DFT results

Within r2SCAN, an O vacancy with Mg in place of Hf beside it near the interface of amorphous HfO2 on amorphous InGaZnO4 (d_int = 0.0 Å (in a-HfO2, from interface #1)) (remark: one site in one model; includes a wider rearrangement of the stack; a lower structure may be missing; not checked against measurements) is found to have a passivation reaction energy (negative if exothermic) exchanging atoms with hcp Mg and hcp Hf (Fermi level at mid-gap of amorphous InGaZnO4) of 5.32 eV.